Computed values

Formula	Case	Theory	Remark	d_min(O–Si) [angstrom]	Distance from O to its farthest bonded Si neighbor [angstrom]	O–Hf bond length to the adsorbate [angstrom]
F/a-SiO₂ at 4.1 F atoms nm⁻²	surface O atom (bonded to 2 Si, and to Hf of the adsorbate; 0.5 Å below the adsorbate-free surface's top heavy atom) beside intact adsorbed Hf(NEtMe)4, surface coverage 0.69 nm⁻²	r2SCAN+rVV10	one small patch, and a learned potential made the glass; the surface is metastable, as it has a lower form	1.61	1.81	2.26